Computed values

| Crystal | Symmetry | Case | Theory | Remark | l = 1 component of the spin population in the atom's PAW sphere [electrons] |
|---|---|---|---|---|---|
| rutile germania | - | Cu_Ge center, charge 0, spin 3/2, about Cs symmetry, nucleus: O with 2 Ge at 1.97 to 2.02 Å and 1 Cu at 1.98 Å, 1.98 Å from the atom with the most spin | HSE06 hybrid DFT | - | 0.755 |
| α-Al2O3 | R-3c | Ca on Al's site next to F on O's site, charge -1, spin 1/2, about C1 symmetry, nucleus: O with 4 Al at 1.86 to 1.98 Å, 1.91 Å from the atom with the most spin | HSE06 hybrid DFT | this charge is never the stable one | 0.014 |
| m-hafnia | - | (La_Hf–Ta_Hf) defect complex, charge -1, spin 1/2, about C1 symmetry, nucleus: O with 1 Hf at 2.01 Å, 1 Ta at 2.02 Å and 1 La at 2.40 Å, 2.02 Å from the atom with the most spin | HSE06 hybrid DFT | - | 0.004 |
| hafnon (hafnium silicate) | - | (Al_Si–Ti_Hf) defect complex, charge +2, spin 3/2, about C1 symmetry, nucleus: O with 1 Al at 1.79 Å and 1 Ti at 1.97 Å, 2.81 Å from the atom with the most spin | HSE06 hybrid DFT | - | 0.589 |
| alpha-quartz silica | - | (S_O–Cu_i) defect complex, charge 0, spin 1/2, about C1 symmetry, nucleus: O with 2 Si at 1.62 Å, 3.21 Å from the atom with the most spin | HSE06 hybrid DFT | this charge is never the stable one | 0.002 |
| HZO | Pc | (F_O–Y_Hf) defect complex, polar orthorhombic phase, Hf and Zr in alternate (001) planes, charge +1, spin 1/2, on the O site with 2 Hf and 1 Zr at a mean 2.11 Å, about C1 symmetry, nucleus: O with 2 Zr at 2.12 to 2.17 Å, 1 O at 2.35 Å and 1 Y at 2.35 Å, with the most spin | HSE06 hybrid DFT | a lower, rearranged state exists | 0.526 |
| anatase TiO2 | I41/amd | Mg on Ti's site next to interstitial H, charge 0, spin 1/2, about Cs symmetry, nucleus: O with 2 Ti at 2.06 Å and 1 Mg at 2.18 Å, with the most spin | HSE06 hybrid DFT | this charge is never the stable one | 0.708 |
| aluminum nitride | - | (Ge_Al–Mg_Al) defect complex, charge -1, spin 1/2, about C1 symmetry, nucleus: N with 3 Al at 1.87 to 1.89 Å and 1 Ge at 2.00 Å, 2.0 Å from the atom with the most spin | HSE06 hybrid DFT | this charge is never the stable one | 0.070 |
| monoclinic zirconium dioxide | P2_1/c | (Ge_Zr–Si_Zr) defect complex, charge -1, spin 1/2, about C1 symmetry, nucleus: O with 1 Ge at 1.87 Å and 2 Zr at 2.09 to 2.13 Å, 1.87 Å from the atom with the most spin | HSE06 hybrid DFT | this charge is never the stable one | 0.046 |
| hexagonal lanthana | - | (Al_La–Zr_La) defect complex, charge 0, spin 1/2, about Cs symmetry, nucleus: O with 1 Al at 1.84 Å, 1 Zr at 2.20 Å and 2 La at 2.49 Å, 2.2 Å from the atom with the most spin | HSE06 hybrid DFT | this charge is never the stable one | 0.002 |
| beta-gallium(III) oxide | - | (Ca_Ga–Li_Ga) defect complex, charge 0, spin 1/2, on the Ga site with 4 O at a mean 1.84 Å and the Ga site with 6 O at a mean 2.00 Å, about C1 symmetry, nucleus: O with 1 O at 1.31 Å, 1 Ga at 2.18 Å and 1 Ca at 2.43 Å, with the most spin | HSE06 hybrid DFT | - | 0.439 |
| bixbyite yttria | - | (F_O–Zr_Y) defect complex, charge +1, spin 1/2, on the Y site with 6 O at a mean 2.28 Å, about C1 symmetry, nucleus: O with 1 Zr at 2.06 Å and 3 Y at 2.27 to 2.33 Å, 2.06 Å from the atom with the most spin | HSE06 hybrid DFT | - | 0.020 |
| magnesium oxide | - | Os_Mg center, charge -1, spin 1/2, about D4h symmetry, nucleus: O with 5 Mg at 1.90 to 2.07 Å and 1 Os at 2.43 Å, 2.43 Å from the atom with the most spin, mean of 2 alike | HSE06 hybrid DFT | - | 0.080 |
| sinoite (disilicon dinitride oxide) | - | (Al_Si–O_N) defect complex, charge -1, spin 1/2, about C1 symmetry, nucleus: N with 3 Si at 1.72 to 1.74 Å, 1.74 Å from the atom with the most spin | HSE06 hybrid DFT | this charge is never the stable one | 0.038 |
| h-boron nitride | P6_3/mmc | (O_N–Vac_B) defect complex, at the measured lattice, charge -1, spin 1/2, about C2v symmetry, nucleus: N with 2 B at 1.39 to 1.40 Å, with the most spin, mean of 2 alike | HSE06 hybrid DFT | - | 0.316 |
| wurtzite GaN | P63mc | B on Ga's site next to interstitial Ga, charge 0, spin 1/2, about Cs symmetry, nucleus: N with 4 Ga at 1.91 to 1.98 Å, 2.66 Å from the atom with the most spin, mean of 2 alike | HSE06 hybrid DFT | - | 0.006 |